Crystal  Space group  System  Functional  Remark  Result
silicon  -  (Se<sub>Si</sub>–V<sub>Si</sub>) defect complex, spin magnetic moments of 2 and 1 μB in charge states 0 and -1, respectively  DD-r2SCAN  the spin is unsure; from an extrapolated curve; such barriers missed their lab check, and real ones can be far lower  classical hole trapping barrier from configuration-coordinate potential energy curves, defect charge -1 before capture 1.68 eV
ZnInGaO4  R3m  Be on Ga's site, ordered model, charge -1, no free-carrier scattering, averaged over directions  r2SCAN + T-matrix and Boltzmann transport  this method missed its lab check on dopants that give free carriers; the defect's scattering is probably a little low; the real, disordered material conducts heat much less well  defect concentration for a 10% reduction in lattice thermal conductivity at 300 K 5.9e+19 cm^-3
TaMoN  P4/nmm, No. 129  r2SCAN-relaxed structure  r2SCAN  the lattice has imaginary phonons at 295 K in one or more functionals  ρλ along the a axis at constant λ 9.29 ×10⁻¹⁶ Ω m²; product of bulk resistivity and electron mean free path for current along c, with constant mean free path 81.5 ×10⁻¹⁶ Ω m²; ratio λ/⟨σ⟩ of mean free path to direction-averaged conductivity (constant λ) 13.2 ×10⁻¹⁶ Ω m²
amorphous SiO<sub>2</sub> (4.1 OH/nm²)  -  etch step (*O)2SiF2 + HF(g) + HF(g) → (*O)SiF3 + *OH + HF(g) (HF breaking the Si-O back bond, with a second HF as the proton's relay; once the site has reacted with 1 HF), starting geometry around one Si atom: Si-F bonds of 1.57 and 1.57 Å, Si-O bonds of 1.61 and 1.61 Å, in a cell of 1.45 nm²  r2SCAN+rVV10  one patch of a glass that a learned potential made; one site of one small amorphous model; the surface is metastable, as it has a lower form  lower limit of the imaginary vibrational frequency at the transition state 732 cm^-1